Simulation summary

We ran r²SCAN molecular dynamics on the recoil ejection of GeCl2 from the surface of Cl/Ge(100) at a coverage of 12.5 nm⁻² (substrate initially bare with p(2×2) buckled dimers) (kick along the outward normal to the group GeCl2 as a whole, which has 2 Ge-Ge bonds to the surface and whose Ge lies 1.46 Å below the highest atom, 1.28 nm² cell at 0 K, one trajectory after a recoil of 3.313 eV) and found that its magnetization integrated over the atomic spheres of the GeCl2 at 386.46 fs is 0.03 μB, its magnetization integrated over the atomic spheres of the GeCl2 at 493.64 fs is 0.00 μB and its magnetization integrated over the atomic spheres of the GeCl2 at 605.27 fs is 0.00 μB.